Computed values

Formula & Space group & Method & Cell volume per atom [Å3/atom] \\
\hline
Ca2SeF2 & I4/mmm & r2SCAN meta-GGA & 17.5 \\
Sc2NiSn & P21/m & r2SCAN meta-GGA & 19.6 \\